* AlCdCuSe3 in Cm, No. 8: revTPSS average electron effective mass 0.09 m_0
* C2N2S2Se in Pnma, No. 62: r²SCAN+D3(BJ) average electron effective mass 0.78 m_0
* ordered SrSe0.25Te0.75 in Cmmm, No. 65, +2.4% uniaxial strain along [100], other dimensions held: PBEsol+D3 (remark: doubtful) average electron effective mass 0.37 m_0
* Cd3MgSe6Zn2 in Cm, No. 8, -1% biaxial strain in the (001) plane: AK13 average electron effective mass 0.23 m_0
* CCsFO3Sr in P-6m2, No. 187, -3% biaxial strain in the (11-20) plane: LDA average electron effective mass 0.49 m_0
* Pt2Se6Zr in C2/m, No. 12, +2.4% biaxial strain in the (001) plane, other dimensions held: TM average electron effective mass 0.71 m_0
* HfZrS4 in P-3m1: r²SCAN+D3(BJ) average electron effective mass 0.79 m_0
* RbYBiH in R3m: PBEsol (remark: doubtful) average electron effective mass 1.76 m_0
* CrIn2O6 in I-42m, No. 121: mTASK average electron effective mass 1.52 m_0
* ordered AlSb0.875As0.125 in Fmm2, No. 42: r2SCAN (remark: doubtful) average electron effective mass 0.29 m_0
* Cd2HfO6Ti in R3, No. 146, +3% uniaxial strain along [0001], other dimensions held: r2SCAN average electron effective mass 0.79 m_0
* Na2ScCrO4 in P2/m: PBEsol (remark: doubtful) average electron effective mass 1.30 m_0